We ran r²SCAN+rVV10 on the etch step *NbCl2 + *Cl → NbCl3(g) (the Nb is an adatom, and takes Cl from the terrace) on Nb(110) at a terrace loading of 4.9 Cl/nm² (surface unit cell of 1.23 nm²) (remark: not checked against measurements; the open-shell product is less sure; the saddle may be that of another motion) and found that its overall barrier including desorption (largest rise from any state to a later one) is 5.29 eV.
When the gas-phase reaction SiCl3OC(CH3)(CHC(CH3)(O)) → SiCl3OC(CH3)(CHC(CH2)(O)) + H is calculated with r²SCAN-D4//PBE0-D3(BJ) (remark: not checked against measurements), the molar enthalpy of reaction at 298 K is 363.1 kJ/mol.
When the reaction O-H* + Ru(chd)(CO)3 → O-Ru(CO)3(chd·H)* (Ru(chd)(CO)3 = tricarbonyl(1,3-cyclohexadiene)ruthenium) at a full inhibitor layer of acetic acid (bound by AcOH + OH* → C2H3O2* + H2O; 3.4 per nm²), less one molecule per cell, on a-SiO₂ (4.1 OH/nm²) (1.45 nm² surface unit cell) is calculated with optB88-vdW//r²SCAN+rVV10 (remark: not checked against measurements; one patch of a glass that a learned potential made; the slab has a lower form), the reaction energy before product desorption, relative to the separated reactants is -0.33 eV.
We ran r²SCAN+rVV10 with HSE06 band edges on interstitial Ag in h-BN [P63/mmc] (remark: a lower state may be missing; such peaks were too low in GaN) and found that its PL band maximum ħω_max for radiative capture of a VBM hole in charge state 0 is 3.30 eV.
We ran optB88-vdW//rev-vdW-DF2 on the splitting of SiF₃N(CH₃)₂* into N(CH₃)₂* and SiF₃* on the NiSi₂(111) surface with silicon as the outermost layer (remark: not checked against measurements) and found that its reaction energy for separately adsorbed reactants and products is -0.45 eV.
When an aluminum substitutional on hafnium (Al_{Hf}) in monoclinic hafnia [P2₁/c] (total magnetic moment 2 μB for q = +1 and 1 μB for q = 0) is calculated with r²SCAN + one-dimensional multiphonon theory with HSE06 coupling (remark: the same atoms are lower as another defect; one charge would lose its carrier to a band; the host also self-traps holes; from an extrapolated curve; near or past the s-wave limit, so it only shows fast capture; such values missed their lab check badly, and real capture can be far faster), the hole-capture cross section of the 0 charge state at 300 K, direct multiphonon process is 1.1e-17 cm².
We ran PBE0-D3(BJ)//ωB97X-D3(BJ) on the gas-phase dissociative electron attachment e⁻ + SiHF2Cl → SiF2Cl⁻ + H (remark: not checked against measurements) and found that its thermodynamic energy threshold E_thr at 0 K is 1.40 eV.
When the reaction Si-O + HBr → Si-Br + H-O of one molecule with one Si-O bond in OSG (SiCOH) with a Si-CH₂-Si to Si-O-Si ratio of 1:3 (Si₃₂C₁₆O₄₈H₃₂ cell) (single site chosen for a low-energy transition state: bond length 1.64 Å, Si under attack with 3 O and 1 C neighbors, departing O with 2 Si neighbors and a bond angle of 135°) is calculated with rev-vdW-DF2 on r²SCAN+rVV10 geometries (remark: the same calculation in r2SCAN+rVV10 missed its lab check on reaction energies; the glass is a bond-switching model), the reaction energy ΔE referenced to the isolated molecule and the bare glass, negative if favorable is 0.34 eV.
When the gas-phase dissociation tBuNHNH2 → (CH3)3CNNH2 + H (parent molecule: tert-butylhydrazine) is calculated with B2GP-PLYP-D3(BJ)//ωB97X-D3(BJ) (remark: not checked against measurements), the bond cleavage energy at 0 K is 3.30 eV.
When N₂O on clean InP(110) (coverage 0.68 per nm², reacted: split into N2 (unbound) and O (on P), 1 N-O bond opened) is calculated with r²SCAN+rVV10 (remark: this method missed its lab check; other products may be lower), the adsorption energy of the reacted state relative to the gas-phase molecule (negative if exothermic) is -2.39 eV.
When an In atom (with a share of the trapped electrons; neighbours O at 2.14, 2.24, 2.37, 2.41 and 2.47 Å; nearest metal In at 2.72 Å; 2.52 Å from the defect) at an O vacancy holding one H (charge -1; as H on metal; the missing O was bonded to 2 In and 2 Ga; nearest metals Ga at 1.9 Å, Ga at 2.4 Å, In at 2.5 Å, In at 2.6 Å and In at 2.7 Å) in amorphous indium-gallium oxide (1:2 In:Ga) is calculated with LAK on r²SCAN geometries (remark: such values missed their lab check, which had only other elements; a learned potential made the glass; metals trap two of the electrons, and in HSE06 such forms are almost never as stable as charge +1), the ¹¹⁵In quadrupolar coupling constant C_Q is -315 MHz and the electric field gradient asymmetry parameter is 0.67.
We ran DFT (r2SCAN) on hydrogen displaced off-center from the silicon lattice site in platinum silicide [Pnma] (remark: not checked against measurements; the crystal distorts easily, so it may depend on the cell) and found that its relative formation energy of H (most stable site = 0) under extreme Pt-rich conditions, at which a native defect forms at no energy cost is 0.00 eV, its relative formation energy of H (most stable site = 0) under extreme Si-rich conditions, at which a native defect forms at no energy cost is 0.27 eV and its ΔEf relative to the most stable H site (midpoint chemical potentials) is 0.00 eV.
We ran hybrid DFT (HSE06) on Hf₀.₅Zr₀.₅O₂ (polar orthorhombic, No. 29) doped with La and Ta on 6.25% and 6.25% of the cation sites respectively (σ = 0, single SQS configuration, Hf₁₄Zr₁₄La₂Ta₂O₆₄) (remark: not checked against measurements) and found that its computed Eg (counting any defect levels) is 5.31 eV.
We ran PBE0-D3(BJ)//ωB97X-D3(BJ) on electron-impact ion-pair formation from gas-phase Co(CO)₂(NO) producing Co(CO)(NO)⁻ and CO⁺ (remark: not checked against measurements) and found that its thermodynamic energy threshold E_thr at 0 K is 13.89 eV.
When HfCp(NMe2)3 adsorbed on bare Si(100), with buckled dimers (p(2×2)) (associative (non-dissociative) adsorption at 0.85 nm⁻²) is calculated with r²SCAN+rVV10 (remark: partly dissociated, with a bond stretched by over 18%), the d_min(Hf_ads-Si_surf) is 2.98 Å, the d_min(N_ads-Si_surf) is 1.86 Å, the largest change in d(Hf–N) from the free to the adsorbed molecule is 0.465 Å, the largest change in d(Hf–C) from the free to the adsorbed molecule is 0.068 Å and the largest change in d(C–N) from the free to the adsorbed molecule is 0.037 Å.
When the reaction PH3(g) → PH2* + H* (dissociative adsorption) at the two atoms of one dimer (bare Si and bare Si) on clean Si(001)-2×1, with one As atom just under the site (2.36 nm² cell) is calculated with r²SCAN+rVV10, the transition-state interatomic distance of the P–Si bond made in the reaction is 2.28 Å, the transition-state interatomic distance of the H–Si bond made in the reaction is 2.00 Å, the TS bond length of the P–H bond that is cleaved is 1.60 Å and the lower bound on ν_imag at the transition state is 928 cm⁻¹.
We ran PBE0-D3(BJ)//ωB97X-D3(BJ) on the gas-phase dissociation Ir(NMe2)2 → Ir(NMe2) + NMe2 (remark: not checked against measurements) and found that its bond cleavage energy at 0 K is 3.37 eV.
We ran DFT-PBEsol on γ-titanium aluminide (remark: not checked against measurements) and found that its areal ballistic conductance for transport normal to the (001) plane is 0.739 ×10¹⁵ S/m², its areal ballistic conductance for transport normal to the (100) plane is 0.884 ×10¹⁵ S/m², its areal ballistic conductance for transport normal to the (110) plane is 0.892 ×10¹⁵ S/m², its areal ballistic conductance for transport normal to the (101) plane is 0.884 ×10¹⁵ S/m², its areal ballistic conductance for transport normal to the (111) plane is 0.890 ×10¹⁵ S/m² and its mean ballistic G/A, averaged over all planes is 0.869 ×10¹⁵ S/m².
We ran B3LYP-D4/C-PCM with no outer waters on the [Zr(O₂)₂(H₂O)₄] species in an aqueous medium (distorted dodecahedral, singlet, ligand bound by 4 O; ligand, in any protonation state: peroxide) and found that its O–H bond length of the H with the most positive partial charge is 0.971 Å, its vibrational zero-point energy is 283.0 kJ/mol and its coordination number of zirconium is 8.
We ran r²SCAN+rVV10 + spin-orbit coupling on an adatom of Ni on free-standing monolayer phosphorene (remark: such values missed their lab check) and found that its transition level ε(+/0) measured from the VBM is -0.29 eV, its transition level ε(+/0) measured down from the CBM is 1.33 eV and its (+1/0) charge transition level relative to the vacuum level is -5.49 eV.
We ran r²SCAN+rVV10 on vacancy-compensated Be-doped HfO₂ (monoclinic, P21/c) with 3.12% Be on cation sites and 1.56% vacancies on O sites (in-plane cell vectors of the polar phase's (001) plane scaled by 0% biaxial strain, own orientation of lowest energy, one special quasi-random Hf₃₁BeO₆₃ cell) and found that its Q_Bader(Be), mean is 1.76 e, its Q_Bader(Hf), mean is 2.72 e and its Q_Bader(O), mean is -1.37 e.
We ran optB88-vdW//rev-vdW-DF2 on the reaction CHCCHCC* → CHCC* + CHC* on Al/Co-terminated CoAl(110) (remark: not checked against measurements) and found that its reaction energy for separately adsorbed reactants and products is 0.79 eV.
We ran RPBE on L12 TiPt₃ [Pm3̄m] and found that its cell length a is 3.971 Å. In the lab, it shows a = 3.898 Å (L1_2, 298 K).
When the H_O defect, a single H in place of O, in a-InGaZnO₄ (charge +1, with H bonded to Ga at 1.60 Å, Zn at 2.00 Å, In at 2.40 Å, and 2.65 Å from the nearest O) is calculated with DFT (r2SCAN) (remark: a learned potential made the glass; this method's wavenumbers just missed their lab check), the highest harmonic vibrational frequency of H is 1755 cm⁻¹ and the QB(H) is -0.47 e.
We ran r²SCAN+rVV10 on rescaled r²SCAN geometries on one O atom captured by the Si monovacancy in palladium silicide [P6̄2m] (the lowest of the inequivalent Si sites, O next to 1 Si, host Si displaced off the lattice sites, including the vacancy's formation, O taken from O2 gas, removed Si referred to the pure element) (remark: not checked against measurements) and found that its energy of solution ΔE_sol (ZPE not included) is 1.22 eV and its solution energy with zero-point vibrational energy (ZPVE) evaluated at the r2SCAN level is 1.23 eV.
When cleavage of the IrBr(CO)₂–CO bond in gas-phase IrBr(CO)₃ is calculated with ωB97M-V//ωB97X-D3(BJ) (remark: not checked against measurements), the bond cleavage energy at 0 K is 1.52 eV.
When the gas-phase ion-pair process e⁻ + ZrF₃(NH₂) → ZrF₃⁺ + NH₂⁻ + e⁻ is calculated with ωB97M-V//ωB97X-D3(BJ) (remark: not checked against measurements), the thermodynamic energy threshold E_thr at 0 K is 11.57 eV.
When an O atom (bonded to 2 Ga at 1.78 Å) in amorphous Ga2O3 (defect-free, quenched sample 2) is calculated with HSE06 on r²SCAN geometries (remark: such values missed their lab check; a learned potential made the glass), the ¹⁷O quadrupole coupling constant (C_Q) is 5.02 MHz.
When interstitial F in amorphous Ga-Zn oxide (Ga:Zn = 1:5) (at a site where it rests at charge -1 as a fluoride ion, with F bonded to Zn at 2.09 Å, Zn at 2.20 Å, Zn at 2.31 Å, Zn at 2.42 Å, Fermi level at the conduction band minimum, against ½F2) is calculated with HISS (remark: a learned potential made the glass; not checked against measurements; one site in one model), the E^f (q = -1) is -4.29 eV.
We ran HSE06 on r²SCAN geometries on a Zn atom (bonded to 4 O at 1.92 to 2.10 Å) in amorphous oxide with a metal composition of In:Ga:Zn = 2:1:1 (quenched structure 1, no defects) (remark: such values missed their lab check; a learned potential made the glass) and found that its ⁶⁷Zn NMR quadrupolar coupling parameter C_Q is -24.8 MHz.
When Ru interstitial in a-HfAl₂O₅ (0 charge state, average over supercells) is calculated with DD-PBE0 on r²SCAN geometries (remark: not checked against measurements; a learned potential made the glass; an electronic state is unsure; a lower path may be missing; a saddle is unconfirmed), the activation barrier for moving 10 Å from the ground-state site is 3.03 eV.
We ran transition-state theory on ωB97M-V//r²SCAN+rVV10 on the reaction N-H* + HfCp(NMe2)3 → N-Hf(C5H5)(NMe2)2* + HNMe2 (HfCp(NMe2)3 = (cyclopentadienyl)tris(dimethylamido)hafnium) at a full inhibitor layer of benzenethiol (bound by PhSH + NH2* → C6H5S* + NH3; 3.4 per nm²) on amorphous Si₃N₄ surface with 4.3 NH₂ nm⁻² and 4.3 NH nm⁻² (1.16 nm² supercell, gas pressure 10 Pa) (remark: not checked against measurements; from a constrained structure, not a true saddle; its edge-sharing tetrahedra may be unusually reactive; one patch of a glass that a learned potential made; the final products' energy is unknown; the slab has a lower form; with estimated vibrations) and found that its log10 of the site-normalised net rate (s⁻¹) at 150 °C, parallel reactions not considered is -77.1, its log10 of the site-normalised net rate (s⁻¹) at 250 °C, parallel reactions not considered is -63.2 and its log10 of the site-normalised net rate (s⁻¹) at 350 °C, parallel reactions not considered is -53.7.